DFT results

We ran r2SCAN on AgAsF7 (001) in No. 62 (terminated by 2 F over F, As (out of AsF2), F, 2 F (out of AsF2) and F, from the bulk band edges) (remark: The electron affinity lies outside the usual range, so it may be wrong) and found that its electron affinity (EA) is 9.6 eV.
We ran HSE06 on C3H6MnN4O4 (010) in No. 29 (terminated by N over N and N, from the bulk band edges) and found that its electron affinity (EA) is 2.8 eV.
We ran HSE06 on GaCuSeS (11-1) in No. 9 (terminated by S over Ga, from the bulk band edges) and found that its electron affinity (EA) is 4.2 eV.
When HfTeO5 (110) in No. 15 (terminated by O over O, O and Hf, from the bulk band edges) is calculated with r2SCAN, the electron affinity (EA) is 5.0 eV.
When the (101) surface of CuAlSe2 in P42/m (ending in Se over AlSe, from the bulk band edges) is calculated with r²SCAN+rVV10, the electron affinity (EA) is 3.4 eV.
We ran HSE06 on wurtzite MgTe (10-10) (terminated by MgTe over MgTe, from the bulk band edges) and found that its electron affinity (EA) is 3.0 eV.
We ran HSE06 on CaSrSe2 (10-14) in No. 166 (terminated by CaSrSe2 over CaSrSe2, from the bulk band edges) and found that its electron affinity (EA) is 2.1 eV.
We ran r²SCAN+rVV10 on VCuAg2Te4 (111) in No. 111 (terminated by Ag2Cu over 3 Te, from the bulk band edges) and found that its electron affinity (EA) is 5.0 eV.
We ran HSE06 on Al2Cu2SeS3 (110) in No. 5 (terminated by Cu over S and Cu, from the bulk band edges) and found that its electron affinity (EA) is 3.2 eV.
When GaFeF6 (11-20) in No. 148 (terminated by 2 F over F, from the bulk band edges) is calculated with r²SCAN+U, the electron affinity (EA) is 7.4 eV.
When NaRbO (101) in No. 129 (terminated by Rb over Na, from the bulk band edges) is calculated with HSE06, the electron affinity (EA) is -1.2 eV.
We ran r²SCAN+U on cubic perovskite CrLaO3 (210) (terminated by a half layer of LaO over CrO2, from the bulk band edges) and found that its electron affinity (EA) is 1.1 eV.
We ran HSE06 on VTmO4 (100) in No. 141 (terminated by O over TmVO2, from the bulk band edges) (remark: 4f levels left out) and found that its electron affinity (EA) is 4.3 eV.
We ran HSE06 on the (11-1) surface of Na2Mn(SO4)2 in C2/c (ending in half a plane of O over MnO3, from the bulk band edges) and found that its electron affinity (EA) is 1.8 eV.
We ran r2SCAN on the (010) facet of bridgmanite (MgSiO3) in No. 62 (terminated by O over Si, from the bulk band edges) and found that its electron affinity (EA) is 1.1 eV.
When the (001) surface of AgScSnS4 in Imma (ending in Ag over 2 S, from the bulk band edges) is calculated with r2SCAN, the electron affinity (EA) is 5.2 eV.
We ran HSE06 on Sn4SrTe5 (103) in No. 71 (terminated by SnTe over SnTe and SrTe, from the bulk band edges) and found that its electron affinity (EA) is 3.4 eV.
We ran r²SCAN+rVV10 on the (001) surface of MgBeSn2As4 in I-4 (ending in half a plane of As over MgSn, from the bulk band edges) and found that its electron affinity (EA) is 4.3 eV.
When ZrCa2Si4O12 (100) in No. 11 (terminated by Ca over 4 O, 4 Si, 2 O, O, O, 4 O and Ca2Zr2, from the bulk band edges) is calculated with HSE06, the electron affinity (EA) is 2.6 eV.
When UPd2S4 (101) in No. 88 (terminated by S over 3 Pd, from the bulk band edges) is calculated with HSE06, the electron affinity (EA) is 4.6 eV.
We ran HSE06 on Cd2Si2AsP3 (100) in No. 5 (terminated by a half layer of P over CdSi, from the bulk band edges) and found that its electron affinity (EA) is 4.1 eV.
We ran HSE06 on the (101) surface of MgCdSi2P4 in I-4 (ending in half a plane of P over Cd, from the bulk band edges) and found that its electron affinity (EA) is 3.4 eV.
When Al2InN3 (100) in No. 36 (terminated by Al over N, from the bulk band edges) is calculated with r2SCAN, the electron affinity (EA) is 3.2 eV.
When GaNiAg2F7 (110) in No. 74 (terminated by a half layer of F over F and F, from the bulk band edges) is calculated with HSE06, the electron affinity (EA) is 4.4 eV.